Simulation summary

| Formula | Symmetry | Case | Theory | Remark | Result |
|---|---|---|---|---|---|
| Y2Co12P7 | P-6 | La substituting for Y (15-fold site), 1 in 4 | r2SCAN+rVV10 | - | density of electronic states g(E) within roughly 0.4 eV on either side of the Fermi level 0.424 states/eV per atom; spin polarization around the Fermi energy 14.65 %; total spin magnetic moment of the cell 18.35 Bohr magnetons; highest spin magnetic moment among all atomic sites 1.459 Bohr magnetons |
| BaCu₂Si | R3̄m | neutral vacancy on the copper sublattice (VCu), 32 atoms/cell | HSE06 | - | density of electronic states g(E) within roughly 0.4 eV on either side of the Fermi level 0.322 states/eV per atom |
| HfTi4Mo3Si8 | Pmm2 | Ge substituting for Si (site 2 of 4), 1 in 16 | r²SCAN | - | density of electronic states g(E) within roughly 0.4 eV on either side of the Fermi level 0.503 states/eV per atom |
| La₂Au₄GaSi₃ | P4̄m2 | neutral vacancy on the gold sublattice (VAu) (site 3 of 3), 30 atoms/cell | r2SCAN+rVV10+SOC | - | density of electronic states g(E) within roughly 0.4 eV on either side of the Fermi level 0.376 states/eV per atom |
| Nb₃Te₄ | P6₃/m | - | r2SCAN+SOC | - | density of electronic states g(E) within roughly 0.4 eV on either side of the Fermi level 0.406 states/eV per atom |
| Zr₂TiC | P6̄m2 | boron atom occupying a carbon lattice site (BC), sublattice concentration 1/8 | r²SCAN | doubtful: the average over energy may be far from the value at the Fermi level itself, and can even change the other way | density of electronic states g(E) within roughly 0.4 eV on either side of the Fermi level 0.765 states/eV per atom |
| Nb4Mo3Rh | Pmmm | - | HSE06 | - | density of electronic states g(E) within roughly 0.4 eV on either side of the Fermi level 0.474 states/eV per atom |
| HfFeAl₅ | P4/mmm | - | rev-vdW-DF2 | - | density of electronic states g(E) within roughly 0.4 eV on either side of the Fermi level 0.408 states/eV per atom |
| Mg₂Rh₅ZnB₂ | P4/mbm | silver atom occupying a magnesium lattice site (AgMg), sublattice concentration 1/8 | PBEsol | - | density of electronic states g(E) within roughly 0.4 eV on either side of the Fermi level 0.372 states/eV per atom |
| Ta2MoZn | P4/mmm | - | vdW-DF2 | - | density of electronic states g(E) within roughly 0.4 eV on either side of the Fermi level 0.505 states/eV per atom |
| CoPtPdCu | P4mm | - | r²SCAN | - | density of electronic states g(E) within roughly 0.4 eV on either side of the Fermi level 0.718 states/eV per atom; spin polarization around the Fermi energy -53.67 %; highest spin magnetic moment among all atomic sites 2.218 Bohr magnetons |
| Ta₂Ru₃Pd₃ | Pmmm | - | r2SCAN+rVV10 | - | density of electronic states g(E) within roughly 0.4 eV on either side of the Fermi level 0.663 states/eV per atom |
| Hf₆GaSb₂ | P6̄2m | bismuth atom occupying an antimony lattice site (BiSb), sublattice concentration 1/6 | r²SCAN | - | density of electronic states g(E) within roughly 0.4 eV on either side of the Fermi level 0.351 states/eV per atom |
| Sr₂Cu₂ScAlN₂ | Imma | - | SOGGA11 | - | density of electronic states g(E) within roughly 0.4 eV on either side of the Fermi level 0.264 states/eV per atom |
| Ta₁₃Nb₃ | Amm2 | - | HSE06 | - | density of electronic states g(E) within roughly 0.4 eV on either side of the Fermi level 1.092 states/eV per atom |
| SnWMoSe₆ | Cm | - | SOGGA | - | density of electronic states g(E) within roughly 0.4 eV on either side of the Fermi level 0.285 states/eV per atom |